Task: estimate the QSGW result for zircon-type scandium arsenate.
Answer: Eg^dir (QSGW) 8.29 eV

Q: What does QSGW give for tetragonal Sc₂O₂Te (I4/mmm)?
A: The Eg^dir (QSGW) is 3.12 eV.